amorphous SiO2 surface carrying 4.1 × 10¹⁴ OH/cm², loss peak (mostly the O-H stretch of weakly hydrogen-bonded OH bonded to Si; the higher in wavenumber of 2 such) in the infrared difference spectrum (after less before, reacting groups only, field normal to the surface, 20 cm-1 line width) of the step O-H* + O-MoCl4* → (O)2MoCl3* + HCl (earlier: MoCl5 binds at O-H and loses Cl as HCl), supercell cross-section 1.5 nm² by r²SCAN+rVV10 (remark: not checked against measurements; one small patch, and a learned potential made the glass; the product may have lower forms) → magnitude of the negative IR difference peak per cell, as the intensity of one line of equal height 82 km/mol